DFT results

A Mo atom occupying an As lattice site in tetragonal NbAsO5 (P4/nmm) (1 of 4 replaced) was studied in r²SCAN, where its average distance from the dopant site to its 4 nearest neighbors equals 1.790 Å and its volume change per atom equals 1.889 %. An Al atom occupying a Sn lattice site in chalcopyrite SnZnSb2 (12.5% Al-doped) was studied in PBEsol, where its average distance from the dopant site to its 4 nearest neighbors equals 2.679 Å. A Ga atom occupying a Si lattice site (site 2 of 5) in trigonal SnSi5C6 (P3m1) (1 of 20 replaced) was studied in PBEsol (remark: doubtful), where its average distance from the dopant site to its 4 nearest neighbors equals 2.033 Å. Within PBEsol, a S atom occupying a F lattice site in cubic CaF2 (calcium fluoride) (Fm-3m) (1 of 16 replaced) is found to have an average distance from the dopant site to its 4 nearest neighbors of 2.565 Å and a volume change per atom of 6.670 %. In substituting for Ge in SnGeO4 (I41/a) (25% In) was studied in PBE, where its average distance from the dopant site to its 4 nearest neighbors equals 2.125 Å and its volume change per atom equals 3.199 %. A Pb atom occupying a Li lattice site in cubic Li3PO4 (P-43n) (1 of 12 replaced) was studied in PBEsol, where its average distance from the dopant site to its 4 nearest neighbors equals 2.519 Å and its volume change per atom equals 9.752 %. Within PBEsol, a Ga atom occupying a Si lattice site in 2H-SiC (5.56% Ga-doped) (remark: doubtful) is found to have an average distance from the dopant site to its 4 nearest neighbors of 2.020 Å. Al substituting for Si in SiO2 (P6322) (1 in 12) was studied in PBEsol (remark: doubtful: the cell's symmetry or starting geometry may have kept it from a lower structure), where its average distance from the dopant site to its 4 nearest neighbors equals 1.736 Å.